DFT results

According to TASK, C interstitial near the polar-face interfaces of SiO<sub>2</sub> on 4H-SiC, model 3 (0.9 Å into the amorphous SiO2 from interface 1, the Si face, (0001), of 4H-SiC against SiO2, bonded to 1 C + 1 H at charge +2, bonded to 1 C + 1 H + 1 Si at charge -2) (remark: one site in one model; the defect moves or rebonds away from this site; the same calculation in HSE06 missed its lab check) has a defect level (+2/+1) above E<sub>V</sub> of 4H-SiC of 0.03 eV and a defect level (+1/0) above E<sub>V</sub> of 4H-SiC of 0.34 eV.